Computed values

Crystal  Space group  System  Theory  Remark  Result
baddeleyite-type hafnium oxide  -  Hᵢ–Nᵢ complex, net magnetization 1 μB (q = +3), 0 μB (q = +2), metastable geometry for q = +2  HSE06  the pair isn't bound at some charges  mass-weighted displacement ΔQ between the charge states (+3/+2) 3.54 amu^½ Å; largest displacement of an atom between the charge states (+3/+2) 0.39 Å
Ti in place of one Si atom in the top plane of the Si/Ti-terminated C54-TiSi2(131) surface  -  axes a < b < c  r2SCAN+rVV10 on rescaled rev-vdW-DF2 geometries  the same calculation in rev-vdW-DF2 missed its lab check on pure metals  substitution energy (Ti taken from solid Ti, Si returned to solid Si) 0.97 eV; segregation energy (from the like site 4.6 Å deep, negative if this site is favored) 0.14 eV
Co(CH2CHCH) adsorbed on Co/Si-terminated CoSi(100)  -  -  r2SCAN+rVV10//rev-vdW-DF2  the same calculation in rev-vdW-DF2 missed its lab check; the slab's lower magnetic state isn't used  formation energy (against Co(s), CH4(g) and H2(g)) 3.60 eV
gaseous GeS2⁻  -  doublet, anion of: germanium disulfide  ωB97X-D3(BJ)  -  Ge-S distance (center to ligand) 2.091 Å; S-Ge-S angle 132 degrees
one layer of pseudomorphic Mo on Ta(110)  -  -  r2SCAN+rVV10  the added element's arrangement is assumed  d-band centre of top-layer Mo relative to the Fermi level 0.21 eV
polar o-HfO₂ with 9.38% of the cations replaced by Pb and 4.69% of the O sites left vacant as compensation  -  zero external stress, one Hf₂₉Pb₃O₆₁ SQS supercell, one domain, index 1 for the long axis and 3 for the polar axis, pointing along P relative to fluorite  r2SCAN+rVV10  -  clamped-ion piezoelectric constant e33 0.61 C/m²; internal-strain part of the piezoelectric constant e33 -2.11 C/m²; clamped-ion elastic constant C33 411 GPa
zinc selenide  -  point defect Asᵢ  r2SCAN  the spin is unsure; a lower state may be missing; the guest may have taken a host atom's site  unpaired electrons (charge +3) 0.0
V_O with 2 added H near the a-HfO₂/a-In₂O₃ interface  -  at a depth of 5.4 Å in amorphous HfO₂ from interface 1  HSE06  one site in one model  net spin moment (charge state +2) 0.00 μB
gas-phase reaction NiI2 → NiI + I  -  -  a collision-limit estimate on ωB97M-V//PBE0-D3(BJ)  not checked against measurements; spin-orbit coupling is treated only roughly  log10 of an upper bound on the high-pressure rate constant in s⁻¹ (200 °C) -6.9; log10 of an upper bound on the high-pressure rate constant in s⁻¹ (300 °C) -2.9; log10 of an upper bound on the high-pressure rate constant in s⁻¹ (400 °C) 0.0
silicon  -  point defect Co_Si, net magnetization 1 μB (q = 0), 2 μB (q = -1)  HISS  may be a broken-symmetry spin state; such values missed their lab check  emission width at 0 K (electron capture at charge 0) 0.12 eV; emission width at 0 K (hole capture at charge -1) 0.10 eV
amorphous Si₅₂N₅₆H₁₆ (a model of Si-rich SiN:H at 13 at.% H concentration)  -  reaction Si-H + HF → Si-F + H2 of one molecule with one Si-H bond, one representative 1.47 Å bond, attacked Si coordinated by 1 H and 3 N, leaving H by 1 Si  PBE0-D3(BJ) on r2SCAN+rVV10 geometries  the glass is a bond-switching model  calculated gap of the cell at Γ (before the molecule comes) 4.09 eV; calculated gap of the cell at Γ (with the molecule beside it, before it reacts) 4.07 eV; calculated gap of the cell at Γ (at the transition state) 4.08 eV; calculated gap of the cell at Γ (in the product) 4.09 eV
hydroxylated w-ZnO(0001) with a bridging OH coverage of 5.6 nm⁻²  -  surface O atom (bonded to Zn, and to Hf of the adsorbate; accepting an H bond from O; 0.5 Å above the adsorbate-free surface's top heavy atom) beside the adsorbed product of the step O-H* + Hf(NMe2)4 → O-Hf(NMe2)3* + HNMe2, 0.92 nm⁻² coverage  r2SCAN ΔSCF on r2SCAN+rVV10 geometries  its lab check passed, but had no case like this; the slab has an unscreened polarization field; the product may have lower forms  final-state (screening) part of the O 1s shift (relative to the substrate's own line) 0.17 eV
cyclo-CCCH₂CH₂CCHCH₂CH adsorbed on Ir(111)  -  -  rev-vdW-DF2  this method missed its lab check  formation energy (against CH4(g) and H2(g)) 6.54 eV
α-quartz SiO2  P3221  F on O's site next to a vacancy of Si, charge +1  r2SCAN  -  Bader charge of O (one atom 3.1 Å from the defect's centre) -1.61 e; Bader charge of Si (one atom 3.4 Å from the defect's centre) 3.21 e; Bader charge of Si (one atom 3.7 Å from the defect's centre) 3.24 e; Bader charge of O (one atom 3.8 Å from the defect's centre) -1.61 e; Bader charge of O (one atom 4.3 Å from the defect's centre) -1.61 e; Bader charge of Si (one atom 4.4 Å from the defect's centre) 3.22 e
rutile TiO₂ with 2 Bi_Ti and 1 V_O per 8-f.u. cell  -  most stable configuration found, cell and ions fully relaxed, Cm symmetry, ideal rutile axes (a ≤ b)  LDA  not checked against measurements  lattice constant a 4.758 Å; lattice constant b 4.758 Å; lattice constant c 3.024 Å; volume per formula unit 34.11 Å³; largest deviation of a cell angle from 90° 4.4 degrees
a-InGaZnO (In:Ga:Zn = 2:2:1)  -  O atom (bonded to 1 In and 2 Ga at 1.88 to 2.16 Å), quenched structure 8, no defects  LAK on r2SCAN geometries  such values missed their lab check; a learned potential made the glass  quadrupole coupling C_Q of ¹⁷O 4.41 MHz